First-principles data

DFT (r2SCAN) gives CaV2O6 (Pmn21) an electric field gradient Vzz at Ca of -3.77 ×10²¹ V/m², an asymmetry parameter of the electric field gradient at Ca of 0.41, a magnitude of CQ(Ca) of 3.72 MHz, a highest zero-field quadrupole resonance frequency of the Ca nuclei of 0.783 MHz, an electric field gradient Vzz at V of 5.73 ×10²¹ V/m² and an asymmetry parameter of the electric field gradient at V of 0.04.

r²SCAN+rVV10 predicts that GaPoI (Pnnm) has an electric field gradient Vzz at I of 55.2 ×10²¹ V/m², an asymmetry parameter of the electric field gradient at I of 0.08, a magnitude of CQ(I) of 918 MHz and a highest zero-field quadrupole resonance frequency of the I nuclei of 275 MHz.